Calculated properties

crystal & case & theory & height of Sb relative to the top atomic plane of the clean surface [Å] & off-site displacement of Sb [Å] & r(Sb–nearest Ti) [Å] & r(Sb–nearest Si) [Å] & q$_{Bader}$(Sb) [e] & maximal displacement magnitude among host atoms [Å] \\
\hline
Sb substituting for one Si atom at a depth of 2.8 Å in Si/Ti-terminated C54-TiSi$_2$(131) & axes a < b < c & rev-vdW-DF2 & -2.77 & 0.05 & 2.64 & 2.65 & -0.49 & 0.32 \\